DFT results

compound  symmetry  system  functional  calculated band gap [eV]
Pt2Si  #194  -  PBE  0.00
Cs2ScAgCl6  P4/mmm  P4/mmm order with 67% unlike pairs  r2SCAN  2.23